Task: estimate the r2SCAN+rVV10 result for tetragonal In₂SbP (space group I4̄2d) (at 300 K).
Answer: lattice thermal conductivity 13 W/(m K), isotopically pure lattice thermal conductivity 13 W/(m K), lattice thermal conductivity in 100 nm grains 4.5 W/(m K), lattice thermal diffusivity 10 mm²/s, isochoric heat capacity 1.31 MJ/(m³ K) and heat capacity weighted anharmonic linewidth percent of frequency 0.71